1. GeSi5C6 (P31m): evGW0@r2SCAN calculated minimum vertical band gap 3.166 eV
2. LaIr2GeSi (I4mm): HSE (remark: doubtful: it includes the strain energy of another functional's geometry) enthalpy of formation -1.09 eV per atom
3. CuInBi (P6<sub>3</sub>mc, hexagonal): HSE lowest optical phonon frequency at Γ (imaginary shown as negative) 34.72 cm⁻¹
4. Ag<sub>3</sub>O (P-31m, trigonal): AM05 calculated E<sub>g</sub> 0.00 eV
5. BaIBr (Pnma): GGA-PBEsol average high-frequency dielectric constant 4.326, directionally averaged long-wavelength refractive index 2.080
6. PbSn<sub>3</sub>Te<sub>2</sub>Se<sub>2</sub> (Cmmm, orthorhombic): r²SCAN theoretical density 6.635 g/cm^3, mean distance to the closest neighbouring atom 3.106 Å, lattice parameter a 8.846 Å, cell length b 12.48 Å, unit-cell parameter c 4.426 Å, mean separation ⟨d⟩ between tellurium and its 6 closest neighbors 3.126 Å
7. ordered Sc<sub>0.5</sub>Al<sub>0.5</sub>N (P4/mmm, tetragonal), pressure: 4 GPa: GGA-PBEsol average volume per atom 9.8 A^3/atom
8. LaNiAl (C2/m, monoclinic): MS-PBEl calculated E<sub>g</sub> 0.00 eV; vs expt.: LaNiAl (phase not stated): band gap 0 eV (a metal, no gap)